Simulation summary

[r2SCAN] Sc-doped tetragonal (P42/nmc) Hf0.5Zr0.5O2 with Sc on 12.5% of cation sites and compensating vacancies on 3.12% of O sites, clamped to the polar phase's (111) plane at 0% biaxial strain, in its own lowest orientation, one quasi-random Hf14Zr14Sc4O62 cell (remark: the same calculation in r2SCAN+rVV10 missed its lab check): orientationally averaged static dielectric constant, clamped cell = 54.9, static permittivity normal to the film at fixed strain, with its fourfold axis at about 55° to the film's normal = 46.2, minimum principal static dielectric constant (clamped, constant strain) = 20.1, intermediate principal value of the clamped static dielectric tensor = 65.2, largest eigenvalue of the static dielectric tensor at fixed strain = 79.2
[B3LYP-D4/C-PCM] the first intermediate in the aqueous cleavage of the Si-Si bond of SiH2(OH)-Si(SiH3)3 (a cluster model of silicon) by F⁻, 3 further explicit waters, etchant at 1 mol/L, associative path; at this point: adduct: d(Si–Si) for the bond to the leaving group = 2.375 Å, d(Si–F) of the new bond = 1.866 Å, angle of the new bond relative to the bond to the leaving group = 87 deg
[transition-state theory on RPBE//r²SCAN+rVV10] β-Si3N4(0001) with 6.0 surface NH2 and 6.0 surface NH species per square nanometre, reaction N-SiH(NMe2)2* + N2H4 → N-SiH(NMe2)(NHNH2)* + HNMe2 (co-reactant's ligand exchange; following N-H* + SiH(NMe2)3 → N-SiH(NMe2)2* + HNMe2; the grafted Si is bonded to one NH of the surface), 1.50 nm² cell (remark: r2SCAN+rVV10 missed its lab check on barriers; a higher saddle may lie on the way): base-10 logarithm of the per-site rate (s⁻¹, per free site) of barrier crossing from the gas at 1 Torr and 100 °C = -22.1, base-10 logarithm of the per-site rate (s⁻¹, per free site) of barrier crossing from the gas at 1 Torr and 200 °C = -17.2, base-10 logarithm of the per-site rate (s⁻¹, per free site) of barrier crossing from the gas at 1 Torr and 300 °C = -14.0, base-10 logarithm of the per-site rate (s⁻¹, per free site) of barrier crossing from the gas at 1 Torr and 400 °C = -11.7
[PBEsol on rescaled r²SCAN geometries] nickel monosilicide (NiSi) (Pnma, No. 62), isolated [001] wire in vacuum, 0.47 nm in diameter,, 8 atoms per repeat, as Ni4Si4 (remark: not checked against measurements): energy per atom relative to the bulk crystal at 0 K = 1.459 eV atom⁻¹, (E − E_bulk)/A at 0 K (A the nominal surface area) = 2.30 J/m^2
[transition-state theory on r²SCAN+rVV10] amorphous SiO2 with 4.1 OH/nm², reaction O-H* + Ru(tmm)(CO)3 → O-Ru(CO)3(tmm·H)* (Ru(tmm)(CO)3 = tricarbonyl(trimethylenemethane)ruthenium) at a full inhibitor layer of butanoic acid (bound by nPrCOOH + OH* → C4H7O2* + H2O; 3.4 per nm²), less one molecule per cell,, 1.45 nm² cell, gas at 10 Pa (remark: not checked against measurements; an unconfirmed saddle; one patch of a glass that a learned potential made; the slab has a lower form; with estimated vibrations): Arrhenius activation energy for reaction from the adsorbed state (250 °C) = 1.00 eV, log10(ν / s⁻¹) of the reaction out of the adsorbed state at 250 °C = 12.1, log10 of the rate constant from the adsorbed state in s⁻¹ at 250 °C = 2.5, log10 of the back-reaction rate constant in s⁻¹ at 250 °C = 2.3, log10 of the one-way (forward) rate per site in s⁻¹ at 250 °C, with no reverse reaction = -6.0
[HSE06 on r²SCAN geometries] InGaZnO4 (amorphous, low density, 5.24 g/cm³), O atom (bonded to 1 In and 2 Ga; 2.43 Å from the defect) at an O vacancy holding one H (charge -1; as H on metal; the missing O was bonded to 2 In, 1 Ga and 1 Zn; nearest metals Zn at 1.8 Å, Ga at 1.9 Å, In at 2.0 Å, In at 2.6 Å and In at 3.8 Å) (remark: such values missed their lab check; a learned potential made the glass; it may ionize in a larger cell; metals trap two of the electrons, and in HSE06 such forms are almost never as stable as charge +1): ¹⁷O quadrupole coupling constant (C_Q) = 4.60 MHz
[HSE06] wurtzite zinc oxide (P63mc, No. 186), Ni_Zn–V_Zn pair, in the lowest form on its migration path (remark: a rival form or path lies close; the supercell may bias an open shell's anisotropy; not checked against measurements): minimum principal component of the elastic dipole tensor, charge state -2, Fermi level at the valence band maximum (positive for expansion) = 1.0 eV, middle of the three eigenvalues of the elastic dipole P, charge state q = -2, Fermi level pinned at the VBM, P > 0 for expansion = 1.6 eV, most positive principal value of the elastic dipole tensor for charge state -2, Fermi level pinned at the VBM (positive for an expansive defect) = 3.5 eV
[transition-state theory on r²SCAN+rVV10] bare GaN(11-20), reaction Sc (adatom) + Ga (top layer) → Sc (top layer) + Ga (adatom) (an adatom's exchange into the top layer), 1.14 nm² cell (remark: not checked against measurements): log10 k (s⁻¹) for barrier crossing starting from an intermediate, 700 °C = 11.5, log10 k (s⁻¹) for barrier crossing starting from an intermediate, 900 °C = 11.7, log10 k (s⁻¹) for barrier crossing starting from an intermediate, 1100 °C = 11.8
[a collision-limit estimate on ωB97M-V//PBE0-D3(BJ)] gas-phase reaction ReCl(CO)5 → Re(CO)5 + Cl (remark: not checked against measurements): log10 of an upper bound on the high-pressure rate constant in s⁻¹ at 200 °C = -23.1, log10 of an upper bound on the high-pressure rate constant in s⁻¹ at 300 °C = -16.1, log10 of an upper bound on the high-pressure rate constant in s⁻¹ at 400 °C = -11.2
[HSE06 on r²SCAN geometries] a-InGaZnO (In:Ga:Zn = 2:2:1), H atom (neighbours In at 1.87 Å (which has 5 O), In at 2.03 Å (5 O); nearest O at 2.55 and 2.76 Å) at interstitial H (charge -1; as H on metal; nearest metals In at 1.9 Å, In at 2.0 Å, In at 2.8 Å, In at 3.1 Å and In at 3.4 Å) (remark: such values missed their lab check, which had only other elements; a learned potential made the glass; usually not the lowest form at this charge): quadrupolar coupling C_Q(²H) = 0.059 MHz, ηQ = 0.11
[r2SCAN] ruthenium (Ru) (P63/mmc, No. 194), V substituting for Ru at the unstable stacking fault for 1/3[-12-10] slip on (10-10) (remark: not checked against measurements; the reference site may not be converged): E_seg at the site nearest the fault plane, negative for binding = -0.150 eV, segregation energy at the lowest-energy site near the fault (negative = bound) = -0.275 eV
[scalar-relativistic LDA] isolated system of one neutral helium atom and one neutral barium atom, lowest electronic state found, relative to the separate atoms (remark: not checked against measurements): pair interaction energy at an interatomic distance of 1.4 Å = 8.055 eV, pair interaction energy at an interatomic distance of 1.5 Å = 5.712 eV, pair interaction energy at an interatomic distance of 1.6 Å = 4.029 eV, pair interaction energy at an interatomic distance of 1.8 Å = 1.992 eV, pair interaction energy at an interatomic distance of 2 Å = 1.011 eV, pair interaction energy at an interatomic distance of 2.2 Å = 0.561 eV
[PBEsol] tetragonal (P42/nmc) HfO2 with Ba on 3.12% of the cation sites and compensating vacancies on 1.56% of the O sites, clamped to the polar phase's (111) plane at +3% biaxial strain, in its own lowest orientation, one quasi-random Hf31BaO63 cell (remark: the same calculation in r2SCAN+rVV10 missed its lab check; the tetragonal cell is distorted, and is tetragonal only on average): relative energy (polar Pca2_1 film = 0) = 9.7 meV per formula unit
[a collision-limit estimate on CCSD(T)//PBE0-D3(BJ)] the gas-phase reaction SiF3(Me-amd) → SiF2(Me-amd) + F, Me-amd: N,N'-dimethylacetamidinato (remark: not checked against measurements): log10 of an upper bound on the high-pressure rate constant in s⁻¹ at 200 °C = -56.6, log10 of an upper bound on the high-pressure rate constant in s⁻¹ at 300 °C = -43.6, log10 of an upper bound on the high-pressure rate constant in s⁻¹ at 400 °C = -34.4
[RPBE ΔSCF on r²SCAN+rVV10 geometries] pristine molybdenum (110) substrate, C atom (in C8H10O2Ru; bonded to 3 H and C; one of 2 alike) of reacted tricarbonyl(2,3-dimethylbutadiene)ruthenium (split into C8H10O2Ru (on Mo) and CO (on Mo)), coverage 0.89 per nm² (remark: not checked against measurements; other products may be lower; the hole is probably overscreened in this small cell; a charge-transfer final state, so the main line may lie higher): core-level C 1s binding-energy shift (relative to C bonded to 3 H and C in gaseous Ru(dmbd)(CO)3, after adding the adsorbate-free surface's work function) = -1.31 eV
[r²SCAN-D4//ωB97X-D3(BJ)] gaseous GaCl2(OCH2CF3), name: dichloro(2,2,2-trifluoroethoxo)gallium (remark: not checked against measurements): IE_v = 10.60 eV, ionization energy (adiabatic) = 10.08 eV, adiabatic EA = 1.96 eV, anion vertical electron detachment energy (VEDE) = 3.62 eV
[r2SCAN] 4H-silicon carbide, Ca_C defect, on the 2b site with 4 Si neighbours at a mean 1.88 Å: closest calcium–silicon distance, charge state +4 = 2.40 Å, calcium displacement from the lattice site in the +4 charge state = 1.08 Å, closest calcium–silicon distance, charge state +3 = 2.42 Å, calcium displacement from the lattice site in the +3 charge state = 0.98 Å, closest calcium–silicon distance, charge state +2 = 2.41 Å, calcium displacement from the lattice site in the +2 charge state = 0.98 Å
[harmonic transition-state theory on rev-vdW-DF2] conversion of Ta(CH3C(CH2)CH3)(CH3)3Cl* to Ta(CH3)3Cl* plus CH3C(CH2)CH3* on the Al3Ta(110) slab terminated by aluminum (remark: this method missed its lab check on barriers): log10(k1/s⁻¹), forward step, T = 200 °C = 10.3, log10(k1/s⁻¹), forward step, T = 300 °C = 10.9, log10(k1/s⁻¹), forward step, T = 400 °C = 11.3, log10 of the site-normalized backward rate constant in s⁻¹ at unit coverages, 300 °C = -1.8
[PW6B95-D3(BJ)//ωB97X-D3(BJ)] oxidative addition CuCl(g) + CH4(g) → CuH(CH3)Cl(g) (remark: the same calculation in ωB97M-V missed its lab check on activation energies): enthalpy of activation at 298 K (triplet pathway, from separated reactants) = 339.0 kJ/mol
[r²SCAN+rVV10] short-circuited IrO2(101)/GaN(0001)/IrO2(101) capacitor with a wurtzite film and O-terminated electrodes, 8 cation planes thick, rutile IrO2 strained to fit the film, single domain, at the interface that the polarization points away from (remark: not checked against measurements; the electrode is strained by up to 5.6%; an interface reacted): areal density of N-N bonds = 1.4 per nm², shortest length of N-N bonds = 1.29 Å, mean length of N-N bonds = 1.29 Å
[r²SCAN with a full core hole] indium gallium oxide (amorphous, 1 In per 1 Ga), O atom (neighbours Ga at 1.84 Å (which has 4 O), Ga at 1.92 Å (4 O), In at 2.09 Å (5 O); 2.4 Å from the defect) at an O vacancy (charge +2; the missing O was bonded to 2 In and 1 Ga; nearest metals In at 2.2 Å, In at 2.2 Å, Ga at 2.3 Å, Ga at 3.5 Å and Ga at 3.5 Å), 1 eV broadening, energy scale calibrated to ZnO's measured peak (remark: such values missed their lab check; a learned potential made the glass): oxygen K-edge photoabsorption onset (defined by σ reaching 0.25 Mb) = 532.32 eV, O K-edge XAS centroid (528–548 eV) = 538.47 eV, X-ray absorption peak energy Ep (O K edge, 1st of 3 peaks) = 534.9 eV, O K-edge photoabsorption peak location (no. 2 of 3) = 536.8 eV, hν at O K-edge XAS peak 3 of 3 = 538.5 eV
[ωB97M-V/C-PCM//B3LYP-D4] aqueous-phase Si–C scission by OH⁻ in the Si(OH)3-C(SiH3)3 cluster model of SiC or SiCO, 3 further explicit waters, etchant at 1 mol/L, associative path (remark: this method missed its lab check; the change with temperature is unreliable): per-bond log10 TST rate (rate in s⁻¹) for 1 M etchant at T = 80 °C = 3.6
[PBE0-D3(BJ)//ωB97X-D3(BJ)] gas-phase EI fragmentation ZnFCl + e⁻ → [ZnF]⁺ + Cl + 2e⁻ (remark: not checked against measurements): thermodynamic threshold energy at 0 K = 13.81 eV
[ωB97X-D3(BJ)] gaseous CoHF2⁺, quartet, rearranged, cation of: difluorohydridocobalt: interatomic distance d(Co-H) = 2.809 Å, shortest Co–F distance = 1.691 Å
[r2SCAN] indium zinc oxide (amorphous, 1 In per 5 Zn), In atom (bonded to 6 O; 3.82 Å from the defect) at an O vacancy (charge 0; the missing O was bonded to 3 In; nearest metals In at 1.8 Å, In at 1.9 Å, In at 2.3 Å, Zn at 3.1 Å and Zn at 3.2 Å) (remark: not checked against measurements; a learned potential made the glass; with the core hole its sign may differ): initial-state ΔBE(In 1s) vs. the In mean in the defect-free film = -0.22 eV, defect-induced initial-state shift in the In 1s binding energy of the same atom = 0.05 eV
[PBEsol + Boltzmann transport with electron-phonon scattering] Li3Pb (Fm-3m) (remark: the same calculation in r2SCAN missed its lab check on Hall coefficients for a constant mean free path): ordinary Hall coefficient for ωcτ ≪ 1 at 295 K (RH < 0 for electrons) = 3.30 ×10⁻¹⁰ m³/C, phonon-limited μH(295 K) = 22 cm2/V·s
[harmonic transition-state theory on optB88-vdW//rev-vdW-DF2] reaction Mo((CH3)3CNH)(NH)* + H* → Mo(NH)* + (CH3)3CNH2* on Mo/N-terminated β-Mo2N(001) (remark: the same calculation in rev-vdW-DF2 missed its lab check on barriers; only an estimate, as no saddle converged): log10 of the forward rate coefficient in s⁻¹ per surface site at 200 °C, for unit coverages of the reactants = -10.8, log10 of the forward rate coefficient in s⁻¹ per surface site at 300 °C, for unit coverages of the reactants = -6.7, log10 of the forward rate coefficient in s⁻¹ per surface site at 400 °C, for unit coverages of the reactants = -3.7
[PBEsol on HSE06 geometries] zircon-type ZrSiO4, V_O defect, charge -1, spin 1/2, about Cs symmetry, nucleus: Zr with 7 O at 2.11 to 2.29 Å, 3.56 Å from the atom with the most spin (remark: hardly checked against measurements for such a metal; the orbital term is left out, and may be large; the isotropic part lacks core polarization): ⁹¹Zr dipolar hyperfine term T (A∥ = a_iso + 2T) = 2.47 MHz
[r²SCAN+rVV10//rev-vdW-DF2] H scission step SiH2OC(CH3)(CHC(CH3)(O))* → SiHOC(CH3)(CHC(CH3)(O))* + H* on the (211) facet of Rh (remark: the same calculation in rev-vdW-DF2 missed its lab check; the slab's lower magnetic state isn't used): intrinsic activation energy of the surface step, from the adsorbed reactant = 0.01 eV
[r²SCAN+rVV10] T-phase (P42/nmc) HfO2 (112) film with 8 layers of metal ions and vacuum on both sides, indexed on a 3.6 × 3.6 × 5.2 Å cell, 2×1 cell, bare (remark: not checked against measurements; it may have no barrier to the lower form; only metastable): ⟨M–O⟩ bond length of 2-coordinated surface O atoms = 2.02 Å, average Bader charge on surface O atoms bonded to 2 cations = -1.26 e, ⟨M–O⟩ bond length of 3-coordinated surface O atoms = 2.10 Å, average Bader charge on surface O atoms bonded to 3 cations = -1.31 e
[harmonic transition-state theory on rev-vdW-DF2] elementary step Hf(NH)I* → HfNI* + H* at the Hf/N-terminated (100) surface of HfN (remark: this method missed its lab check on barriers; the program warned about an electronic state; the barrier may be too low, as DFT didn't follow the whole path): log10(k1/s⁻¹), forward step, T = 200 °C = 2.4, log10(k1/s⁻¹), forward step, T = 300 °C = 4.2, log10(k1/s⁻¹), forward step, T = 400 °C = 5.5, log10 of the site-normalized backward rate constant in s⁻¹ at unit coverages, 300 °C = 7.4
[scalar-relativistic CCSD(T)] system of two uncharged Kr atoms in free space, lowest electronic state found, relative to the separate atoms (remark: the same calculation in r2SCAN missed its lab check on noble gases' repulsion below 80 eV): pair interaction energy at an interatomic distance of 2 Å = 8.766 eV, pair interaction energy at an interatomic distance of 2.2 Å = 4.782 eV, pair interaction energy at an interatomic distance of 2.4 Å = 2.547 eV, pair interaction energy at an interatomic distance of 2.6 Å = 1.322 eV, pair interaction energy at an interatomic distance of 2.8 Å = 0.665 eV, pair interaction energy at an interatomic distance of 3 Å = 0.321 eV